Computed values

With r2SCAN, we obtain for ScHf$_4$N$_5$ (space group I4/m) a calculated band gap of 0.00 eV. With HSE06, we obtain for antifluorite potassium selenide a calculated band gap of 3.06 eV.